{"compound": "tantalum", "space_group": "Im-3m", "system": "substitutional In on the Ta site at the 1/2⟨111⟩ screw dislocation, Burgers vector 1/2⟨111⟩, line along ⟨111⟩, one defect per 8.5 Å of line", "method": "DFT-PBEsol", "nearest-neighbor distance of In in the bulk [Å]": 2.89, "Löwdin charge of In in the bulk [e]": -0.74}